Task: estimate the harmonic transition-state theory on rev-vdW-DF2 result for the splitting of surface-bound CoH(PF3)4 into adsorbed Co(PF3)4 and one hydrogen adatom on the silicon-terminated (111) face of CoSi2 precovered with 4.7 iodine atoms per square nanometer (1.49 nm² of surface per periodic cell) (remark: this method missed its lab check on clean surfaces' barriers; may be too fast, as any rise to the separated fragments isn't counted).
Answer: log10 k_fwd (s⁻¹) at 200 °C 5.3, log10 k_fwd (s⁻¹) at 300 °C 6.5, log10 k_fwd (s⁻¹) at 400 °C 7.4 and log10 γ (reaction probability per gas-phase collision with the surface, no blocking by the layer, 300 °C) -7.4

Q: What does harmonic transition-state theory on rev-vdW-DF2 give for the reaction Al(N(CH3)2)* → Al* + N(CH3)2* on Al/Cu-terminated θ-CuAl2(101) (remark: this method missed its lab check on barriers)?
A: The log10 k_fwd (s⁻¹) at 200 °C is 7.9, the log10 k_fwd (s⁻¹) at 300 °C is 8.8, the log10 k_fwd (s⁻¹) at 400 °C is 9.5 and the common logarithm of the rate constant of the back reaction in s⁻¹ per site, at 300 °C and unit coverages is 8.5.

Task: estimate the harmonic transition-state theory on r2SCAN+rVV10//rev-vdW-DF2 result for NiCl2(ads) → NiCl(ads) + Cl(ads) on NiSi2(111) (Si termination, Si precoverage 15.6 nm⁻²) (1.15 nm² of surface per periodic cell) (remark: the same calculation in rev-vdW-DF2 missed its lab check on clean surfaces' barriers; an adsorbed state may be short-lived; it may split as it lands).
Answer: log10 k_fwd (s⁻¹) at 200 °C 11.9, log10 k_fwd (s⁻¹) at 300 °C 12.0 and log10 k_fwd (s⁻¹) at 400 °C 12.1

Q: What does harmonic transition-state theory on rev-vdW-DF2 give for the loss of one H atom from adsorbed CH3CHCH2 to the Pt(111) surface, leaving CH2CHCH2* and H* (remark: this method missed its lab check on barriers)?
A: The log10 k_fwd (s⁻¹) at 200 °C is 5.8, the log10 k_fwd (s⁻¹) at 300 °C is 6.9, the log10 k_fwd (s⁻¹) at 400 °C is 7.8, the common logarithm of the rate constant of the back reaction in s⁻¹ per site, at 300 °C and unit coverages is 4.9 and the log10 of the reaction probability per gas-surface collision at 300 °C is 0.0.

Task: estimate the harmonic transition-state theory on RPBE//rev-vdW-DF2 result for the bond-breaking step RuOF4* → RuF4* + oxygen adatom on ruthenium (0001) with a preadsorbed C2H5 density of 4.9 nm⁻² (1.02 nm² of surface per periodic cell) (remark: the layer has a lower arrangement that the search missed; the saddle has no imaginary mode on a rigid slab; the search may have missed a lower arrangement of the layer; may be too fast, as any rise to the separated fragments isn't counted).
Answer: log10 k_fwd (s⁻¹) at 200 °C 10.4, log10 k_fwd (s⁻¹) at 300 °C 10.8 and log10 k_fwd (s⁻¹) at 400 °C 11.1

Q: What does harmonic transition-state theory on rev-vdW-DF2 give for the reaction Si2Cl6* → SiCl2SiCl3* + Cl* on Co/Si-terminated CoSi(100) precovered with 1.9 (Cp) per nm² (1.56 nm² cell) (remark: this method missed its lab check on clean surfaces' barriers; may be too fast, as any rise to the separated fragments isn't counted)?
A: The log10 k_fwd (s⁻¹) at 200 °C is 11.6, the log10 k_fwd (s⁻¹) at 300 °C is 11.8, the log10 k_fwd (s⁻¹) at 400 °C is 11.9 and the log10 γ (reaction probability per gas-phase collision with the surface, no blocking by the layer, 300 °C) is 0.0.

Task: estimate the harmonic transition-state theory on r2SCAN+rVV10//rev-vdW-DF2 result for the reaction Al(N(CH3)2)2(CH3)* → Al(N(CH3)2)(CH3)* + N(CH3)2* on Al-terminated Al3Ti(110) precovered with 8.6 C per nm² (1.4 nm² cell) (remark: the same calculation in rev-vdW-DF2 missed its lab check on clean surfaces' barriers; the surface itself rearranges; the layer rearranges into a lower form than its reference; the layer has a lower arrangement that the search missed; counts from the reactant's rearranged layer; may include a further rebuilding of the surface).
Answer: log10 k_fwd (s⁻¹) at 200 °C 7.6, log10 k_fwd (s⁻¹) at 300 °C 8.7, log10 k_fwd (s⁻¹) at 400 °C 9.4 and common logarithm of the rate constant of the back reaction in s⁻¹ per site, at 300 °C and unit coverages 3.7

Q: What does harmonic transition-state theory on RPBE//rev-vdW-DF2 give for the SiBr* + H* → HBr* + Si* step on the Si-terminated (110) facet of Mo5Si3?
A: The log10 of the forward rate coefficient in s⁻¹ per surface site at 200 °C, for unit coverages of the reactants is -7.6, the log10 of the forward rate coefficient in s⁻¹ per surface site at 300 °C, for unit coverages of the reactants is -3.9, the log10 of the forward rate coefficient in s⁻¹ per surface site at 400 °C, for unit coverages of the reactants is -1.3 and the common logarithm of the rate constant of the back reaction in s⁻¹ per site, at 300 °C and unit coverages is 9.7.

Q: What does harmonic transition-state theory on r2SCAN+rVV10//rev-vdW-DF2 give for the reaction Al(N(CH3)2)3* → Al(N(CH3)2)2* + N(CH3)2* on Al-terminated RuAl(100) precovered with 2.5 (Cp) per nm² (1.61 nm² of surface per periodic cell) (remark: the same calculation in rev-vdW-DF2 missed its lab check on clean surfaces' barriers; may be too fast, as any rise to the separated fragments isn't counted)?
A: The log10 k_fwd (s⁻¹) at 200 °C is 4.4, the log10 k_fwd (s⁻¹) at 300 °C is 6.3 and the log10 k_fwd (s⁻¹) at 400 °C is 7.6.

Q: What does harmonic transition-state theory on rev-vdW-DF2 give for the reaction SiFI* → SiF* + I* on Si/Ti-terminated Ti5Si3(0001) (remark: this method missed its lab check on barriers; the program warned about an electronic state; the barrier may be far too high, as the top wasn't joined to the reactant; no saddle, as the path falls straight to the products)?
A: The log10 k_fwd (s⁻¹) at 200 °C is 5.4, the log10 k_fwd (s⁻¹) at 300 °C is 6.6, the log10 k_fwd (s⁻¹) at 400 °C is 7.5 and the common logarithm of the rate constant of the back reaction in s⁻¹ per site, at 300 °C and unit coverages is -1.5.

Q: What does harmonic transition-state theory on optB88-vdW//rev-vdW-DF2 give for the reaction Ti(CH3)Cl3* + H* → TiCl3* + CH4* on Al-terminated γ-TiAl(110) precovered with 8.8 H per nm² (1.37 nm² cell) (remark: the same calculation in rev-vdW-DF2 missed its lab check on clean surfaces' barriers; may be too fast, as any rise to the separated fragments isn't counted)?
A: The log10 of the forward rate coefficient in s⁻¹ per surface site at 200 °C, for unit coverages of the reactants is 3.4, the log10 of the forward rate coefficient in s⁻¹ per surface site at 300 °C, for unit coverages of the reactants is 5.2 and the log10 of the forward rate coefficient in s⁻¹ per surface site at 400 °C, for unit coverages of the reactants is 6.5.

Task: estimate the harmonic transition-state theory on rev-vdW-DF2 result for SiH3Cl* dissociation into SiH3* and Cl* on the Si-terminated (112) surface of tetragonal MoSi2 with 5.6 preadsorbed I atoms per nm² (1.24 nm² of surface per periodic cell) (remark: this method missed its lab check on clean surfaces' barriers; the surface itself rearranges; the barrier may be too high, as the path starts above the reactants' lowest state; the layer rearranges into a higher form than its reference, and a lower one may exist; the search may have missed a lower arrangement of the layer).
Answer: log10 k_fwd (s⁻¹) at 200 °C -4.2, log10 k_fwd (s⁻¹) at 300 °C -1.6, log10 k_fwd (s⁻¹) at 400 °C 0.3 and common logarithm of the rate constant of the back reaction in s⁻¹ per site, at 300 °C and unit coverages 2.0